crystal	symmetry	system	method	remark	result
O interstitial near the amorphous SiO2/amorphous InGaZnO4 interface	-	3.0 Å into the amorphous InGaZnO4 from interface 2, bonded to 1 In + 1 O at charge +1, bonded to 3 In at charge -2	r2SCAN	one site in one model; includes a wider rearrangement of the stack; the same calculation in HSE06 missed its lab check	effective electron correlation energy, U_eff, of the defect in charge state 0 1.50 eV
an O vacancy holding one H in amorphous InGaZnO4 of low density (5.24 g/cm³)	-	charge +1, with H bonded to Zn at 1.81 Å, In at 1.97 Å, and 2.79 Å from the nearest O	r2SCAN	a learned potential made the glass; this method's wavenumbers just missed their lab check	highest harmonic vibrational frequency of H 1188 cm^-1; net Bader charge of H -0.45 e
monoclinic HfO2	-	point defect As_O, charge +1, on the O site with 3 Hf at 2.04 to 2.14 Å, atom: Hf with 6 O at 2.08 to 2.23 Å and 1 As at 2.50 Å, 2.4 Å from the defect	r2SCAN	-	ground-state partial charge on hafnium from Bader analysis 2.48 e; Hf Bader charge variation ΔQ with respect to the perfect lattice -0.17 e
BN	F-43m	vacancy of B next to a vacancy of N, in its lowest form at each charge	DD-r2SCAN	not checked against measurements	relaxation volume ΔV_rel of the -2 charge state, Fermi energy at the valence band edge -0.1 Å3; relaxation volume at charge -2, Fermi level at the bottom of the conduction band -1.4 Å3; linear strain dependence of the formation energy under in-plane biaxial tension on (001), defect charge -2, Fermi level pinned at the valence band edge 6 meV/%; rate of change of the formation energy with uniaxial-stress tensile strain along [110], q = -2, Fermi energy at the valence band edge, lowest value over orientations -1 meV/%; strain coefficient of the formation energy (tension positive) for uniaxial loading along [110] with free lateral relaxation, most positive over orientations, charge -2, Fermi level at EV 6 meV/%
trisilylamine adsorbed on Ru(0001), with a quarter layer of O in hcp hollows (2×2)	-	coverage 0.99 per nm², reacted: split into Si3NH4 (on O and Ru) and 5 × H (on Ru), 5 Si-H bonds opened	r2SCAN+rVV10	not checked against measurements; other products may be lower	reactive adsorption energy relative to the gas-phase molecule (negative = exothermic) -5.55 eV
aqueous Si etch reaction in which water assisted by the F⁻ ion splits the Si-Si bond of the model cluster Si(SiH3)F2-SiH3	-	3 further explicit waters, etchant at 1 mol/L, associative path	DLPNO-CCSD(T)/CBS//B3LYP-D4 plus ωB97M-V/SMD solvation	this method missed its lab check; in ωB97M-V/SMD it lies below a neighboring minimum, so is no barrier from that side	Gibbs energy ΔG of transition state 3 (hydrogen transfer step) with respect to infinitely separated reactants at 25 °C 48.2 kJ mol⁻¹
methyl-terminated amorphous SiO2 with residual OH (2.8 Si-CH3 and 1.4 OH per nm²), a model of SiOCH	-	reaction O-[C3H9Si]* + Ru(acac)2(CO)2 → O-Ru(acac)(CO)2* + [C3H9Si]acac (Ru(acac)2(CO)2 = bis(acetylacetonato)dicarbonylruthenium) at a full inhibitor layer of (dimethylamino)trimethylsilane (bound by SiMe3(NMe2) + H* → SiC3H9* + C2H7N; 0.7 per nm²), 1.45 nm² cell, gas at 10 Pa	transition-state theory on rev-vdW-DF2//r2SCAN+rVV10	not checked against measurements; one patch of a glass that a learned potential made; the slab may have a lower form; with estimated vibrations	log10(r_net / s⁻¹) per site at 150 °C, competing reactions neglected -34.5; log10(r_net / s⁻¹) per site at 250 °C, competing reactions neglected -28.5; log10(r_net / s⁻¹) per site at 350 °C, competing reactions neglected -24.4
bare GaN(10-10)	-	In atom (in CH3In; bonded to C, and to N and Ga of the surface) of reacted InMe3 (split into CH3In (on Ga and N), CH3 (on N) and CH3 (on Ga)), coverage 1.01 per nm²	HSE06 ΔSCF on r2SCAN+rVV10 geometries	not checked against measurements; other products may be lower	In 3d5/2 binding energy shift relative to In bonded to 3 C in gas-phase trimethylindium -0.62 eV
Cl-terminated Si(100)-(2×1), one Cl per dimer atom	-	1.18 nm² cell	HSE06//r2SCAN+rVV10	-	slab VBM vs. vacuum -6.52 eV; LUMO level of the slab relative to vacuum -4.80 eV
intermediate in the aqueous cleavage of the Si-O bond of Si(CH3)(OH)2-OSiH3 (a cluster model of a low-k organosilicate) by water (helped by H3PO4)	-	3 further explicit waters, etchant at 1 mol/L, associative path; at this point: adduct	ωB97M-V/SMD//B3LYP-D4	-	WBI of the Si–O bond to the leaving group 0.57; intrinsic atomic orbital (IAO) charge on the Si center 1.78 e; IAO charge on the leaving O -1.00 e
amorphous Si3N4 film surface with NH2 and NH site densities of 4.3 and 4.3 nm⁻², respectively	-	tetrakis(dimethylamido)hafnium adsorbed on a full inhibitor layer of butanoic acid (bound by nPrCOOH + NH2* → C4H7O2* + NH3; 4.3 per nm²), less one molecule per cell,, 1.16 nm² cell	r2SCAN+rVV10	not checked against measurements; one patch of a glass that a learned potential made; the slab has a lower form	adsorption energy for molecular (undissociated) adsorption, negative if favourable -0.78 eV
solid Ga(C3H9As)Br3 (C3H9As has SMILES C[As](C)C)	-	molecular crystal, space group P21/m, 2 formula units per primitive cell	PBE0-D4//rev-vdW-DF2	the same calculation in rev-vdW-DF2 missed its lab check on differences between like compounds; melting and decomposition are ignored; this method overstates metal-organics' vapor pressures, on average over tenfold	log10 VP (Pa, 25 °C) -4.7; log10 VP (Pa, 100 °C) -0.6; log10 VP (Pa, 150 °C) 1.3; log10 VP (Pa, 200 °C) 2.8; subl. temp. (VP = 1 mmHg) 448 K
clean Cu(111) surface	-	RuO4 adsorbed on a full inhibitor layer of 3-hexyne (bound by hexyne → C6H9* + ½ H2; 2.7 per nm²), 1.48 nm² cell	transition-state theory on rev-vdW-DF2//r2SCAN+rVV10	not checked against measurements; the inhibitors move aside, over an unknown barrier; with estimated vibrations	Arrhenius activation energy Ea,des for desorption of the intact molecule, T = 250 °C 2.52 eV; log10 of the first-order rate constant for molecular desorption in s⁻¹ at 150 °C -13.0; log10 of the first-order rate constant for molecular desorption in s⁻¹ at 250 °C -7.3; log10 of the first-order rate constant for molecular desorption in s⁻¹ at 350 °C -3.4
breakdown of CCHCCHO already adsorbed on molybdenum (321) into CCHO* and CHC*	-	-	rev-vdW-DF2	this method missed its lab check	intrinsic activation energy of the surface step, from the adsorbed reactant 0.50 eV
gas-phase dissociation As(OMe)2⁺ → As(OMe) + OCH3⁺ (rearranged)	-	-	ωB97M-V//ωB97X-D3(BJ)	not checked against measurements	dissociation energy at 0 K 3.26 eV
the reaction MoN(CO)2* → MoN(CO)* + CO* on Mo/N-terminated β-Mo2N(001)	-	-	optB88-vdW//rev-vdW-DF2	this method puts whole depositions too far uphill	reaction energy for separately adsorbed reactants and products 0.23 eV